Within DFT (r2SCAN), N diffusion along the Σ5 (001) twist grain boundary in fcc Cu (remark: this method missed its lab check) is found to have a substitutional N energy relative to the most stable N site there of 0.65 eV and a ΔE(N_i) relative to the most stable N state there of 0.00 eV. Within DFT (PBEsol), N diffusion along the coincidence interface of Mo(001) with TiN(001) (matched at 8:9 surface cells, rotated by 45°, TiN strained by -0.7% and -0.7%) (remark: the same calculation in r2SCAN missed its lab check; an idealized interface) is found to have a substitutional N energy relative to the most stable N site there of 0.19 eV and a ΔE(N_i) relative to the most stable N state there of 0.00 eV.